First-principles data

| Formula | Case | Method | Remark | Hirshfeld moment of Bi [μB] | Net spin moment [μB] |
|---|---|---|---|---|---|
| single Bi adatom on a free-standing pristine 1T-HfSe₂ monolayer | TS for passing through the sheet | r2SCAN+rVV10 | the spin state depends on the k-mesh | 0.05 | 1 |